First-principles data

r²SCAN run on HfCoGe2 [#129] finished: maximum magnetic moment on an individual atom = 0.90 Bohr magnetons, saturation magnetization = 0.00 T, abs((N_↑ − N_↓)/(N_↑ + N_↓)) at E_F = 0.00 %, ferromagnetic stabilization energy relative to the lowest competing magnetic order = -11 meV per magnetic atom
r²SCAN run on CrPd2Cu [#123] finished: maximum magnetic moment on an individual atom = 3.45 Bohr magnetons, saturation magnetization = 0.00 T, abs((N_↑ − N_↓)/(N_↑ + N_↓)) at E_F = 0.00 %, ferromagnetic stabilization energy relative to the lowest competing magnetic order = -48 meV per magnetic atom
r²SCAN run on Ni6AlSi [#123] finished: maximum magnetic moment on an individual atom = 0.27 Bohr magnetons, saturation magnetization = 0.17 T, abs((N_↑ − N_↓)/(N_↑ + N_↓)) at E_F = 72 %, ferromagnetic stabilization energy relative to the lowest competing magnetic order = 12 meV per magnetic atom
r²SCAN run on Tl2FeF5 [#123] finished: maximum magnetic moment on an individual atom = 3.95 Bohr magnetons, saturation magnetization = 0.00 T, ferromagnetic stabilization energy relative to the lowest competing magnetic order = -69 meV per magnetic atom
r²SCAN run on Co7Ir [#225] finished: maximum magnetic moment on an individual atom = 2.02 Bohr magnetons, saturation magnetization = 1.81 T, abs((N_↑ − N_↓)/(N_↑ + N_↓)) at E_F = 49 %, ferromagnetic stabilization energy relative to the lowest competing magnetic order = 141 meV per magnetic atom
r2SCAN+U run on BiCu7O12 [Im-3] finished: maximum magnetic moment on an individual atom = 0.86 Bohr magnetons, saturation magnetization = 0.00 T
r2SCAN+U run on Mn2FeTaO6 [#146] finished: maximum magnetic moment on an individual atom = 4.18 Bohr magnetons, saturation magnetization = 0.00 T, ferromagnetic stabilization energy relative to the lowest competing magnetic order = -64 meV per magnetic atom
r²SCAN run on Ba4RhO6 [#139] (remark: the magnetic order is undecided) finished: maximum magnetic moment on an individual atom = 0.54 Bohr magnetons, saturation magnetization = 0.07 T, abs((N_↑ − N_↓)/(N_↑ + N_↓)) at E_F = 83 %, ferromagnetic stabilization energy relative to the lowest competing magnetic order = 0.0 meV per magnetic atom
r²SCAN run on LiFeSi [#11] finished: maximum magnetic moment on an individual atom = 2.26 Bohr magnetons, saturation magnetization = 0.00 T, abs((N_↑ − N_↓)/(N_↑ + N_↓)) at E_F = 0.00 %
r²SCAN run on TiMo3N4 [#221] finished: maximum magnetic moment on an individual atom = 0.88 Bohr magnetons, saturation magnetization = 0.08 T, abs((N_↑ − N_↓)/(N_↑ + N_↓)) at E_F = 4 %, ferromagnetic stabilization energy relative to the lowest competing magnetic order = -35 meV per magnetic atom
r²SCAN run on Mo3Mn3B8 [#25] (remark: the magnetic order is undecided) finished: maximum magnetic moment on an individual atom = 2.48 Bohr magnetons, saturation magnetization = 0.00 T, abs((N_↑ − N_↓)/(N_↑ + N_↓)) at E_F = 0.00 %, ferromagnetic stabilization energy relative to the lowest competing magnetic order = -1 meV per magnetic atom
revTPSS run on Heusler Co2FeGe finished: maximum magnetic moment on an individual atom = 2.91 Bohr magnetons, saturation magnetization = 1.48 T, abs((N_↑ − N_↓)/(N_↑ + N_↓)) at E_F = 35 %, ferromagnetic stabilization energy relative to the lowest competing magnetic order = 108 meV per magnetic atom [measured: saturation moment per atom = 1.39 μB (at 4.2 or 5 K)]
r²SCAN run on Ce4N3F [#65] (remark: the magnetic order is undecided) finished: maximum magnetic moment on an individual atom = 0.75 Bohr magnetons, saturation magnetization = 0.03 T, abs((N_↑ − N_↓)/(N_↑ + N_↓)) at E_F = 18 %, ferromagnetic stabilization energy relative to the lowest competing magnetic order = -21 meV per magnetic atom
r²SCAN run on CaLaMnNbO6 [#7] finished: maximum magnetic moment on an individual atom = 4.11 Bohr magnetons, saturation magnetization = 0.00 T, ferromagnetic stabilization energy relative to the lowest competing magnetic order = -12 meV per magnetic atom
r2SCAN+U+rVV10 run on Fe9Ti7O24 [#1] (remark: the magnetic order is undecided) finished: maximum magnetic moment on an individual atom = 3.92 Bohr magnetons, saturation magnetization = 0.78 T, ferromagnetic stabilization energy relative to the lowest competing magnetic order = -33 meV per magnetic atom
r2SCAN+rVV10 run on Dy3Se2 [#166] (remark: 4f moments left out) finished: maximum magnetic moment on an individual atom = 0.16 Bohr magnetons, saturation magnetization = 0.09 T, abs((N_↑ − N_↓)/(N_↑ + N_↓)) at E_F = 40 %
r2SCAN+U run on V2O3F [#63] finished: maximum magnetic moment on an individual atom = 1.46 Bohr magnetons, saturation magnetization = 0.55 T, ferromagnetic stabilization energy relative to the lowest competing magnetic order = 5 meV per magnetic atom
HSE06 run on Ni3(PO4)(P2O7) [#14] (remark: the magnetic order is undecided) finished: maximum magnetic moment on an individual atom = 1.73 Bohr magnetons, saturation magnetization = 0.00 T, ferromagnetic stabilization energy relative to the lowest competing magnetic order = -1 meV per magnetic atom
r²SCAN run on Mn5Co6Ga [#65] finished: maximum magnetic moment on an individual atom = 3.02 Bohr magnetons, saturation magnetization = 1.70 T, abs((N_↑ − N_↓)/(N_↑ + N_↓)) at E_F = 86 %, ferromagnetic stabilization energy relative to the lowest competing magnetic order = 33 meV per magnetic atom
r²SCAN run on Gd4TiO4Se4 [#12] (remark: the magnetic order is undecided) finished: maximum magnetic moment on an individual atom = 6.85 Bohr magnetons, saturation magnetization = 0.00 T, ferromagnetic stabilization energy relative to the lowest competing magnetic order = -4 meV per magnetic atom
r²SCAN run on ZrCoSi [#62] (remark: the magnetic order is undecided) finished: maximum magnetic moment on an individual atom = 0.84 Bohr magnetons, saturation magnetization = 0.21 T, abs((N_↑ − N_↓)/(N_↑ + N_↓)) at E_F = 15 %, ferromagnetic stabilization energy relative to the lowest competing magnetic order = 1 meV per magnetic atom
r²SCAN run on Mg2RuSn [#225] finished: maximum magnetic moment on an individual atom = 0.91 Bohr magnetons, saturation magnetization = 0.00 T, abs((N_↑ − N_↓)/(N_↑ + N_↓)) at E_F = 0.00 %, ferromagnetic stabilization energy relative to the lowest competing magnetic order = -36 meV per magnetic atom
r2SCAN+U run on Y2FeGaO6 [P21/c] finished: maximum magnetic moment on an individual atom = 3.99 Bohr magnetons, saturation magnetization = 0.00 T, ferromagnetic stabilization energy relative to the lowest competing magnetic order = -13 meV per magnetic atom
r2SCAN+U run on Li3CrV4O8 [#12] finished: maximum magnetic moment on an individual atom = 2.42 Bohr magnetons, saturation magnetization = 0.24 T, ferromagnetic stabilization energy relative to the lowest competing magnetic order = -110 meV per magnetic atom